a Ga vacancy near the interface of Al2O3 on GaN(0001) (6.1 Å into the GaN from interface 1, the Ga face, (0001), of GaN against Al2O3, at a site bonded to 4 N) was studied in TASK (remark: one site in one model; the same calculation in HSE06 missed its lab check), where its defect transition level (0/-1) above EV of GaN equals 0.91 eV and its defect transition level (-1/-2) above EV of GaN equals 1.30 eV.